First-principles data

compound; system; functional; remark; ΔEf(min) + ΔEm(long-range) for charge state +2 [eV]
O vacancy in low-density a-InGaZnO4 (density 4.75 g/cm³); N = 168 atoms, sample 1, EF − E_CBM = 0, with respect to ½O2; HSE06 (relaxed in HSE06); "a learned potential made the glass; not checked against measurements"; 4.45